{"compound": "KSiAsTe", "space_group": "P2_1/c, no. 14", "method": "r²SCAN", "enthalpy of formation [eV atom⁻¹]": -0.53}
{"compound": "Mg2Sn3O8", "space_group": "P63mc", "method": "HSE", "enthalpy of formation [eV atom⁻¹]": -1.98}